| formula | case | theory | remark | Al-N bond length in the transition state (breaking bond) [Å] | abs(ν_imag) at the TS, rigid slab [cm-1] | net Bader charge of the adsorbate at the transition state [e] | ZPE(TS) − ZPE(reactant state) [eV] |
|---|---|---|---|---|---|---|---|
| reaction Al(N(CH3)2)2(dmap)* → Al(N(CH3)2)(dmap)* + N(CH3)2* on Al-terminated Ni2Al3(10-11) | dmap: 1-dimethylamino-2-propoxide | rev-vdW-DF2 | the barrier may be far too high, as the path may not begin at the reactant's lowest pose | 3.21 | 144 | -1.60 | -0.02 |
| Al(Me-amd)(CH3)* → Al(CH3)* + Me-amd* on Al/Ru-terminated RuAl(110) | Me-amd: N,N'-dimethylacetamidinate | rev-vdW-DF2 | - | 2.51 | 91 | -0.21 | -0.02 |
| the reaction Al(N(CH3)2)2Cl* → Al(N(CH3)2)Cl* + N(CH3)2* on Al/Cu-terminated θ-CuAl2(101) | - | rev-vdW-DF2 | - | 2.96 | 93 | -0.79 | -0.06 |